Calculated properties

| Formula | Symmetry | Method | Result |
|---|---|---|---|
| TaTeSe | P21/m | r2SCAN+rVV10 | CIE 1976 lightness 63; CIELAB a* 3; b* 7; C* (CIELAB color) 8 |
| AgAu2GeSe4 | No. 23 | r2SCAN+rVV10 | Fermi-level density of states g(EF) in the presence of SOC 0.67 per eV per atom |
| In6Se3S2 | R-3m | r2SCAN+rVV10 | bulk modulus 43 GPa |
| KHgMnBr5 | C2/c | r2SCAN+U+rVV10 | V/N 32.2 Å³/atom |
| RbTiSeS2 | No. 2 | r2SCAN+rVV10 | hull distance 12 meV per atom; crystal binding energy relative to isolated atoms 4.32 eV atom⁻¹; ρ_calc 3.47 g cm⁻³ |
| Sc3Ni2Cu | No. 123 | r2SCAN | energy width ΔE of the hyperbolic window 0.00 eV; mean imaginary dielectric constant ε₂ due to interband transitions at wavelengths of 800 to 2500 nm 17 |
| SrAg2SiS4 | No. 23 | r2SCAN | second-order elastic constant C11 110 GPa; second-order elastic constant C12 48.7 GPa; second-order elastic constant C13 41.2 GPa; second-order elastic constant C22 62.6 GPa; second-order elastic constant C23 35.2 GPa; second-order elastic constant C33 62.3 GPa |
| TaWIr6 | No. 123 | r2SCAN | calculated energy gap including spin-orbit interaction 0.00 eV |